| crystal | space group | system | theory | result |
|---|---|---|---|---|
| cubic F6 Na1 Sb1 | Fm-3m, no. 225 | - | GLLB-SC | calculated direct band gap 9.374 eV |
| Al8C3Sn3 | C2/m | at 5 GPa | PBEsol | mean atomic volume 16.3 Å3/atom |
| rock-salt HfC | Fm-3m, no. 225 | +1.5% isotropic strain within the (110) plane | MACE-MPA-0 (machine-learned potential) | mean atomic volume 12.9 Å3/atom |
| orthorhombic tantalum tungsten molybdenum selenide Ta2WMoSe8 | Pmm2, no. 25 | - | PBE+D3(BJ) | mean atomic volume 20.5 Å3/atom |